HSE06 hybrid DFT run on BiLaO₂Te (Fmm2, no. 42) finished: average volume per atom = 21 A^3/atom
DFT-LDA run on Al₂Si₂O₇ (C2/m, no. 12) finished: directionally averaged hole effective mass (harmonic mean) = 2.041 m₀
HSEsol run on Hf3Zr2TiN6 (P-3m1), P substituting for N (site 3 of 3), 1 in 24 finished: density of states within about 0.4 eV of the Fermi energy = 0.271 states/eV per atom
PET-OMat-S (machine-learned potential) run on Zn₂MgSrGe₂ (P-3m1, no. 164) finished: min. optical phonon freq. at Γ (imag. as negative) = 49.09 1/cm